DFT results

GGA-PBEsol gives orthorhombic gallium sesquioxide (Ga2O3) (Pbcn) (+1% biaxial strain in the (010) plane, other dimensions held) a lowest optical phonon frequency at Γ (imaginary shown as negative) of 130.7 cm-1.

SG4 gives monoclinic Cd2Hg2SeS2Te (Pm) (+2% uniaxial strain along [010]) (remark: doubtful: differences from other cells or methods may come from unequal k-meshes, smearings or other settings) a lowest optical phonon frequency at Γ (imaginary shown as negative) of 17.72 cm-1.